Simulation summary

Crystal & Symmetry & Case & Functional & Remark & Result \\
\hline
the reaction AlH(CH3)2* → AlH(CH3)* + CH3* on Al-terminated RuAl(100) precovered with 3.1 (Cp) per nm² & - & 1.61 nm² cell & optB88-vdW//rev-vdW-DF2 & the same calculation in rev-vdW-DF2 missed its lab check on clean surfaces' barriers; any barrier to entering the layer is left out; no saddle, and the path may rise further & energy of the proposed path's top relative to the gas-phase reactant -0.52 eV \\
HZO (HfZrO$_{4}$) & Pc, monoclinic & W$_\text{Hf}$–F$_\text{O}$, polar orthorhombic phase, Hf and Zr in alternate (001) planes, charge -1, spin 1, on the O site with 2 Hf and 1 Zr at a mean 2.11 Å, about C1 symmetry, nucleus: O with 2 Zr at 2.13 to 2.25 Å, 1 W at 2.15 Å and 1 Hf at 2.21 Å, 2.15 Å from the atom with the most spin & hybrid DFT (HSE06) & - & principal ¹⁷O hyperfine value (smallest in size) 2.21 MHz; principal ¹⁷O hyperfine value (middle in size) -3.75 MHz; principal ¹⁷O hyperfine value (largest in size) -6.96 MHz; core-polarization part of the isotropic ¹⁷O hyperfine coupling 2.28 MHz \\
bilayer of GaSe-type Ga2SSe (S-Ga-Ga-Se from the bottom) on SnS2 sliding from AbC AbbA to AbC BccB stacking & - & sites labeled bottom to top, uppercase for anions and lowercase for cations, strained to the same lattice parameter & DFT (LDA) & not checked against measurements & peak interlayer shear stress (out of AbC AbbA stacking) 407 MPa \\
monoclinic HfO2 & P21/c & Al on Hf's site next to Sn on Hf's site, charge 0, spin 1/2, about C1 symmetry, nucleus: Al with 6 O at 1.85 to 2.11 Å, part of the defect, 2.11 Å from the atom with the most spin & PBEsol on HSE06 geometries & a lower, rearranged state exists & quadrupole coupling eQVzz/h of ²⁷Al 5.32 MHz; net spin on the atom (in its Voronoi cell) -0.006 electrons \\